DFT results

compound, symmetry, system, theory, remark, result, measured
tetragonal Ti2Pt2NiCuAl2, P-4m2, -, DFT-PBEsol, -, DOS within ~0.2 eV of EF 0.645 states/eV per atom, -
SnSiO3, R-3, -, DFT-PBEsol, -, CBM effective mass 0.85 m₀, -
Sn2MoS2Se4, P-3m1, -, DFT (LDA), -, net spin moment 0.03 μB/atom, -
tetragonal CZTSe, I-42m, -, DFT-PBEsol, doubtful, "mean phonon thermal conductivity κph at a temperature of 300 K 7.567 W/(m·K); lattice contribution to the thermal conductivity normal to the c axis at room temperature 7.827 W/(m·K); c-axis lattice thermal conductivity at room temperature 7.045 W/(m·K); mean phonon thermal conductivity κph at room temperature, excluding phonon-isotope scattering 7.678 W/(m·K)", "thermal conductivity 3.2 W/(m K) (stannite, 298 K)"
monoclinic K4Pd2SO5, Cm, -, DFT-PBEsol, doubtful, static relative permittivity 14.4, -
tetragonal Ti4As5, I4/m, -, DFT-PBEsol, -, wavenumber of the lowest-lying optical phonon at the Brillouin zone centre (negative if imaginary) 96.13 cm⁻¹, -
MAX-phase V2GaC, -, +1.5% biaxial strain in the (0001) plane, hybrid DFT (HSE06), -, average volume per atom 11.8 Å³ per atom, -
rhombohedral YAgOSe, R-3m, -, AM05, -, CBM effective mass 0.31 m₀, -